Formula	Space group	System	Theory	Result
K4MnBr6	R-3c, rhombohedral	-	DD-r²SCANH	computed largest Eg near the Fermi energy 6.207 eV; computed energy gap between occupied and unoccupied states 6.207 eV; maximum local spin moment 4.728 μB
CdZnIn4O8	C2/m, monoclinic	-	DD-RSH-CAM	computed largest Eg near the Fermi energy 2.865 eV; computed energy gap between occupied and unoccupied states 2.865 eV
AlZn7S5Te3	P1	close pair	B1WC	computed largest Eg near the Fermi energy 1.158 eV; computed energy gap between occupied and unoccupied states 1.158 eV
KLiZnO2	C2/m, monoclinic	B atom occupying a Zn lattice site, 1 in 6	PBEsol	computed largest Eg near the Fermi energy 2.079 eV; computed energy gap between occupied and unoccupied states 0.000 eV